Simulation summary

tetragonal Cs2RbNbOF5 (No. 107)
functional: r2SCAN+D3(BJ)-ATM
E_f: -3.04 eV atom⁻¹

monoclinic lanthanum(III) tungstate (La2W3O12) (No. 15)
functional: BEEF-vdW
remark: doubtful: it includes the strain energy of another functional's geometry
E_f: -2.71 eV atom⁻¹
measured: formation enthalpy = -4540 kJ/mol

orthorhombic Nb6ZrV2Cr3 (No. 65)
functional: hybrid DFT (HSE06)
E_f: 0.36 eV atom⁻¹

monoclinic Sc4Ni4GaSi3 (No. 10)
functional: r2SCAN+rVV10
remark: doubtful: it includes the strain energy of another functional's geometry
E_f: -0.76 eV atom⁻¹